{"formula": "KN2O2SF5", "sg": "P21/m", "case": "Cl substituting for S, 1 in 4", "xc": "r2SCAN+D3(BJ)", "substitution energy [eV]": 8.11}
{"formula": "AuCuSi", "sg": "F-43m, cubic", "case": "neutral interstitial oxygen atom, supercell size: 24 atoms, reference: pure elements", "xc": "r2SCAN+D3(BJ)", "remark": "doubtful", "formation energy E_f [eV]": -1.14}
{"formula": "Ta3Al2", "sg": "P4/mbm, tetragonal", "case": "(1 0 1) surface plane, 10.8 Å thick film", "xc": "HSE06", "work function Φ [eV]": 3.82}
{"formula": "TiNi3Al4", "sg": "I4/mmm", "case": "(100) surface, 5.8 Å film", "xc": "HSEsol", "net spin moment [μB per atom]": 0.30}
{"formula": "V2RhC", "sg": "P63/mmc, hexagonal", "xc": "r2SCAN", "a [Å]": 2.853, "c-axis length [Å]": 12.89, "mass density [g/cm³]": 7.924, "average nearest-neighbour interatomic distance [Å]": 2.165, "min. internuclear distance [Å]": 2.000}
{"formula": "HfIrSn", "sg": "Pnma", "xc": "r2SCAN", "theoretical electronic band gap [eV]": 0.00}
{"formula": "Rh2ZnSn4", "sg": "R-3m, rhombohedral", "xc": "r2SCAN", "mean atomic volume [Å^3/atom]": 20.8}
{"formula": "ZrNi5As", "sg": "P4/mmm, tetragonal", "case": "neutral antisite nickel on the zirconium sublattice, supercell size: 28 atoms, reference: pure elements", "xc": "PBEsol", "formation energy E_f [eV]": 2.07}
{"formula": "Ba2Mg3Zn", "sg": "R-3m, rhombohedral", "case": "neutral barium-site vacancy, supercell size: 24 atoms", "xc": "HSE06", "electronic DOS in a window of about ±0.4 eV centered on the Fermi energy [states/eV per atom]": 0.718}
{"formula": "BaSr3Zn2", "sg": "P4mm, tetragonal", "xc": "r2SCAN+SOC", "electronic DOS in a window of about ±0.4 eV centered on the Fermi energy [states/eV per atom]": 0.870}
{"formula": "MgCdZnSe3", "sg": "P63mc, hexagonal", "xc": "GAM", "electron band mass [m₀]": 0.12}
{"formula": "Ti2Pd3", "sg": "Cmcm, orthorhombic", "case": "(0 1 0) surface plane, 4.7 Å thick film", "xc": "r2SCAN", "electronic DOS in a window of about ±0.4 eV centered on the Fermi energy [states/eV per atom]": 0.922}
{"formula": "BaSrNiMoO6", "sg": "F-43m, cubic", "xc": "MACE-MPA-0 (machine-learned potential)", "VRH shear modulus G [GPa]": 69.28, "E_Hill [GPa]": 176.4, "highest Gamma-point phonon wavenumber of the calculated cell [cm^-1]": 776.2, "isotropic Poisson ratio (VRH)": 0.273, "v_L (polycrystal) [km s⁻¹]": 6.094, "transverse elastic wave velocity in the polycrystal [km s⁻¹]": 3.405}
{"formula": "ZrNb2MoS8", "sg": "Imm2", "case": "neutral S vacancy (site 4 of 4), 24-atom cell, from the pure elements", "xc": "rVV10", "formation energy E_f [eV]": 2.26}
{"formula": "CsGaSe2", "sg": "C2/c, monoclinic", "xc": "HISS", "theoretical direct band gap [eV]": 3.903}
{"formula": "YbFeGe", "sg": "C2/m, monoclinic", "case": "(0 1 0) surface plane, 6.1 Å thick film", "xc": "PBEsol", "surface energy σ [J/m^2]": 1.53}